First-principles data

crystal & symmetry & theory & result \\
\hline
C14 Laves phase Re2Sc & - & DFT (r2SCAN) & average net Bader charge per Sc atom 1.60 e; average net Bader charge per Re atom -0.80 e \\
IrCoTiGe & I-4m2 & DFT (r2SCAN) & elastic modulus c11 298 GPa; elastic modulus c12 226 GPa; elastic modulus c13 170 GPa; elastic modulus c33 368 GPa; elastic modulus c44 79.3 GPa; elastic modulus c66 175 GPa \\